Simulation summary

Tl2Zn(SeO4)2·6H2O (space group P21/c); DFT-r2SCAN; mean atomic volume: 11.4 Å³/atom